Simulation summary

| Crystal | Symmetry | Case | Functional | Remark | Result |
|---|---|---|---|---|---|
| ScPb2NbO6 | Pmm2 | - | mBJ | doubtful | mh* (harmonic average over directions) 0.677 m_e |
| SbIn2As3 | No. 187 | - | PBE+D3 | - | DOS within ~0.2 eV of EF 0.470 states/eV per atom |
| orthorhombic W2C | - | - | DFT-r2SCAN | - | DOS within ~0.4 eV of EF 0.452 states/eV per atom |
| ZrSnS4 | - | isolated sheet | optB88-vdW | - | theoretical direct gap Eg,dir 0.724 eV |